With r²SCAN, we obtain for diffusive transport of magnesium along the Al(111)/TiN(111) coincidence interface (TiN terminated by Ti) (commensurate 13:12 interface supercell, rotated 16.1°, TiN strained -1.7%/-1.7%) (remark: this method missed its lab check; an idealized interface) a substitutional magnesium energy relative to the most stable magnesium state there of 0.00 eV and a relative stability of the Mg_Al–V_Al pair (energy above the most stable Mg state there) of 0.43 eV.